Computed values

Crystal & Symmetry & Case & measured & Functional & Remark & Magnetic moment per atom [μB/atom] \\
\hline
brezinaite (Cr$_{3}$S$_{4}$) & C2/m, #12 & - & - & PW91 & - & 1.41 \\
orthorhombic Co$_{3}$Ir$_{2}$ & Immm, #71 & (001) surface plane, d$_{slab}$ = 12.9 Å & - & DFT-r2SCAN & - & 1.42 \\
tetragonal Al$_{2}$CuCo & P4/mmm, #123 & (110) surface plane, d$_{slab}$ = 6.0 Å & - & PW91 & - & 0.05 \\
rhombohedral Mn$_{3}$CrO$_{8}$ & R-3m, #166 & sheet, layer count 1 & - & PBE+D3(BJ) & - & 0.92 \\
CdCl2-type cobalt dichloride & - & sheet, N = 4 layers & - & PBE+U & - & 1.00 \\
B2 CoTi & - & (110) surface plane, d$_{slab}$ = 10.5 Å & - & vdW-DF & - & 0.12 \\
hexagonal FeNi & P-6m2, #187 & (11-20) surface plane, d$_{slab}$ = 8.6 Å & - & DFT-PBEsol & - & 1.71 \\
vanadium dioxide(B) & C2/m, #12 & (001) surface plane, d$_{slab}$ = 18.5 Å & - & revPBE & - & 0.33 \\
L12 FeNi$_{3}$ & - & (111) surface plane, d$_{slab}$ = 4.1 Å & - & WC & - & 1.20 \\
Cu3Au-type PtNi$_{3}$ & - & - & saturation moment per atom = 0.38 μB (Cu3Au type (L1_2), ordered, annealed, ordered; extrapolated to 0 K) & revPBE & - & 0.64 \\
monoclinic VAlSe$_{2}$Te$_{2}$ & Pm, #6 & sheet, layer count 1 & - & vdW-DF-C09 & - & 0.14 \\
cubic MnCo$_{2}$Ti & Fm-3m, #225 & (110) surface plane, d$_{slab}$ = 8.0 Å & - & RPBE & doubtful & 1.03 \\
tetragonal MnCoKAs$_{2}$ & I-4m2, #119 & (100) surface plane, d$_{slab}$ = 7.6 Å & - & PW91 & - & 0.61 \\
K2NiF4-type RuBa$_{2}$O$_{4}$ & I4/mmm, #139 & (001) surface plane, d$_{slab}$ = 20.4 Å & - & DFT-PBE & - & 0.23 \\
fcc cobalt & - & (111) surface plane, d$_{slab}$ = 4.0 Å & - & WC & - & 1.66 \\
double perovskite barium nickel tungstate & - & - & - & DFT-PBEsol & - & 0.20 \\